First-principles data

a shorted capacitor of tetragonal (P4mm) BaTiO3 (001) on SrO-ended SrRuO3(001) and under TiN(001) (17 cation planes thick, ending in TiO2, cubic perovskite SrRuO3 and rock-salt TiN strained to fit the film, abrupt single-domain model, polarized away from the top interface, reached by spontaneous reversal from the opposite polarity, planes counted from the interface that the polarization points away from) was studied in r2SCAN+rVV10 (remark: not checked against measurements; the top electrode is strained by up to 6.1%), where its mean net Bader charge on the cations of cation layer 7 equals 2.29 e, its mean net Bader charge on the cations of cation layer 8 equals 1.56 e, its mean net Bader charge on the cations of cation layer 9 equals 2.29 e, its mean net Bader charge on the cations of cation layer 10 equals 1.56 e, its mean net Bader charge on the cations of cation layer 11 equals 2.28 e and its mean net Bader charge on the cations of cation layer 12 equals 1.56 e.

Within r2SCAN+rVV10, a tetragonal BaTiO₃(001) thin film (space group P4mm) with chromium (001) top and bottom electrodes shorted together (16 cation planes thick, ending in TiO2 below and BaO above, bcc Cr strained to fit the film, abrupt single-domain model, polarized away from the top interface, planes counted from the interface that the polarization points away from) (remark: not checked against measurements) is found to have a mean net Bader charge on the cations of cation layer 7 of 1.56 e, a mean net Bader charge on the cations of cation layer 8 of 2.28 e, a mean net Bader charge on the cations of cation layer 9 of 1.56 e, a mean net Bader charge on the cations of cation layer 10 of 2.28 e, a mean net Bader charge on the cations of cation layer 11 of 1.56 e and a mean net Bader charge on the cations of cation layer 12 of 2.28 e.

a shorted capacitor of wurtzite Al0.67Sc0.33N (0001) between Mo(110) electrodes (8 cation planes thick, ordered alloy with zigzag chains of the rarer cation, bcc Mo strained to fit the film, abrupt single-domain model, polarized from bottom to top, with one N vacancy in the outermost layer at the bottom interface, one per 83 Å², neutral cell, planes counted from the interface that the polarization points away from) was studied in r2SCAN+rVV10 (remark: not checked against measurements), where its mean net Bader charge on the cations of cation layer 7 equals 2.22 e and its mean net Bader charge on the cations of cation layer 8 equals 2.03 e.

Within r2SCAN+rVV10, a wurtzite-phase Zn₀.₆₇Mg₀.₃₃O (0001) layer between two grounded Re (0001) contacts (8 cation layers, zigzag-chain ordered alloy, hcp Re lattice-matched to the film, monodomain, layer 1 at the interface at the tail of P) (remark: not checked against measurements; an interface reacted) is found to have a mean net Bader charge on the cations of cation layer 7 of 1.40 e and a mean net Bader charge on the cations of cation layer 8 of 1.19 e.

t-PbZr₀.₅Ti₀.₅O₃(001) (space group P4mm) between TiC(001) electrodes in short circuit (16 cation planes thick, ending in (Zr,Ti)O2 below and PbO above, ordered alloy, rock-salt TiC strained to fit the film, abrupt single-domain model, polarized toward the top interface, planes counted from the interface that the polarization points away from) was studied in r2SCAN+rVV10 (remark: not checked against measurements; the electrode is strained by up to 7.7%), where its mean net Bader charge on the cations of cation layer 7 equals 2.46 e, its mean net Bader charge on the cations of cation layer 8 equals 1.40 e, its mean net Bader charge on the cations of cation layer 9 equals 2.46 e, its mean net Bader charge on the cations of cation layer 10 equals 1.40 e, its mean net Bader charge on the cations of cation layer 11 equals 2.46 e and its mean net Bader charge on the cations of cation layer 12 equals 1.40 e.

Within r2SCAN+rVV10, an MFM capacitor at V = 0 (film: Pca21 Hf₀.₅Zr₀.₅O₂ (001), both electrodes: TiN (111) with Ti termination) (8 cation planes thick, ordered alloy, rock-salt TiN strained to fit the film, single domain, polarization counted from cubic fluorite, with Al in place of all the outermost cations and 1/2 O removed for each outermost cation at its top interface, polarized away from the top interface, planes counted from the interface that the polarization points away from) (remark: not checked against measurements; the film became distorted at an interface) is found to have a mean net Bader charge on the cations of cation layer 7 of 2.54 e and a mean net Bader charge on the cations of cation layer 8 of 1.98 e.

an MFM capacitor of tetragonal (P4mm) KNbO₃ (001) with its Ni-terminated NiAl(001) top and bottom electrodes shorted (N = 16 cation planes, terminations NbO₂ (bottom) and KO (top), NiAl electrodes, CsCl structure, in-plane lattice set by the film, sharp interfaces, single domain, P toward the top interface, planes indexed from the interface that P points away from) was studied in r2SCAN+rVV10 (remark: not checked against measurements), where its mean net Bader charge on the cations of cation layer 7 equals 2.85 e, its mean net Bader charge on the cations of cation layer 8 equals 0.83 e, its mean net Bader charge on the cations of cation layer 9 equals 2.85 e, its mean net Bader charge on the cations of cation layer 10 equals 0.83 e, its mean net Bader charge on the cations of cation layer 11 equals 2.85 e and its mean net Bader charge on the cations of cation layer 12 equals 0.83 e.

Within r2SCAN+rVV10, an MFM capacitor at V = 0 (film: Pca21 HfO₂ (001), both electrodes: RuO₂ (100) with O termination) (8 cation planes thick, rutile RuO2 strained to fit the film, abrupt single-domain model, polarization counted from cubic fluorite, polarized from bottom to top, with one O moved from the film's outermost layer into the electrode at the top interface, one per 79 Å², neutral cell, planes counted from the interface that the polarization points away from) (remark: not checked against measurements; an electrode reconstructed) is found to have a mean net Bader charge on the cations of cation layer 7 of 2.65 e and a mean net Bader charge on the cations of cation layer 8 of 2.60 e.

a shorted capacitor of tetragonal (P4mm) PbTiO3 (001) between NbO2-ended SrNbO3(001) electrodes (17 cation planes thick, ending in PbO, cubic perovskite SrNbO3 strained to fit the film, started as one domain, polarity named as it started, planes counted from the interface that the polarization points away from) was studied in r2SCAN+rVV10 (remark: not checked against measurements; the film split into two opposed domains, so its polarization and field are only means; the relaxation didn't fully converge), where its mean net Bader charge on the cations of cation layer 7 equals 1.42 e, its mean net Bader charge on the cations of cation layer 8 equals 2.24 e, its mean net Bader charge on the cations of cation layer 9 equals 1.42 e, its mean net Bader charge on the cations of cation layer 10 equals 2.21 e, its mean net Bader charge on the cations of cation layer 11 equals 1.42 e and its mean net Bader charge on the cations of cation layer 12 equals 2.22 e.

Within r2SCAN+rVV10, a tetragonal PbZr₀.₅Ti₀.₅O₃(001) thin film (space group P4mm) with palladium (001) top and bottom electrodes shorted together (17 cation planes thick, ending in PbO, ordered alloy, fcc Pd strained to fit the film, single domain, planes counted from the interface that the polarization points away from) (remark: not checked against measurements; an interface reacted) is found to have a mean net Bader charge on the cations of cation layer 7 of 1.40 e, a mean net Bader charge on the cations of cation layer 8 of 2.45 e, a mean net Bader charge on the cations of cation layer 9 of 1.40 e, a mean net Bader charge on the cations of cation layer 10 of 2.45 e, a mean net Bader charge on the cations of cation layer 11 of 1.40 e and a mean net Bader charge on the cations of cation layer 12 of 2.45 e.

a capacitor at V = 0 (film: wurtzite ZnO (0001), both electrodes: TaC (111) with C termination) (8 cation layers thick, TaC (NaCl structure) strained to the film's in-plane lattice, single-domain state, abrupt interfaces, layer 1 on the negative bound-charge side) was studied in r2SCAN+rVV10 (remark: not checked against measurements), where its mean net Bader charge on the cations of cation layer 7 equals 1.27 e and its mean net Bader charge on the cations of cation layer 8 equals 1.20 e.

Within r2SCAN+rVV10, a capacitor at V = 0 (film: wurtzite Al₀.₈₆B₀.₁₄N (0001), both electrodes: VN (111) with V termination) (8 cation planes, ordered alloy with zigzag minority-cation chains, rock-salt VN in-plane strained to the film, monodomain, layers counted from the interface that P points away from) (remark: not checked against measurements; an interface reacted) is found to have a mean net Bader charge on the cations of cation layer 7 of 2.37 e and a mean net Bader charge on the cations of cation layer 8 of 1.73 e.